DFT results

Calculations on defect chalcopyrite cadmium aluminum selenide with r2SCAN+rVV10 yield a formation energy of -0.95 eV per atom. Calculations on Cu2PO4 in P-1 with r²SCAN yield a formation energy of -1.52 eV per atom.